Simulation summary

1. FeF3(01-12), fivefold site, vacancy left by removing a top Fe atom (originally bonded to 5 F) and 3 F, surface area of 1.33 nm² per cell: rev-vdW-DF2//r2SCAN+rVV10 (remark: not checked against measurements) change in energy once the other metal atoms can change sites -0.14 eV